DFT results

- monoclinic Cs2 O2 Re1 S2 in No. 15: r²SCAN+rVV10 shifted to the HSE06 gap computed offset of the absorption onset above the band gap 0.10 eV, E_onset (direct absorption, α = 10/μm) 1.98 eV, maximum theoretical PV efficiency for a 0.5-micrometer-thick absorber (direct absorption only) 14.4 %
- Na3Ag3Sb2 in R-3m: r²SCAN+rVV10 shifted to the HSE06 gap computed offset of the absorption onset above the band gap 0.32 eV, E_onset (direct absorption, α = 10/μm) 1.36 eV, α_direct at λ = 589 nm 52 per μm, maximum theoretical PV efficiency for a 0.5-micrometer-thick absorber (direct absorption only) 17.0 %
- monoclinic antimony tritelluride (Sb₂Te₃) in No. 12: r²SCAN+rVV10 shifted to the HSE06 gap computed offset of the absorption onset above the band gap 0.30 eV, E_onset (direct absorption, α = 10/μm) 1.19 eV, α_direct at λ = 589 nm 88 per μm, maximum theoretical PV efficiency for a 0.5-micrometer-thick absorber (direct absorption only) 15.0 %
- trigonal Br6 Cs1 Pu1 Y1 in No. 163: r²SCAN+rVV10 shifted to the HSE06 gap computed offset of the absorption onset above the band gap 0.02 eV, E_onset (direct absorption, α = 10/μm) 1.77 eV, α_direct at λ = 589 nm 3.0 per μm, maximum theoretical PV efficiency for a 0.5-micrometer-thick absorber (direct absorption only) 24.7 %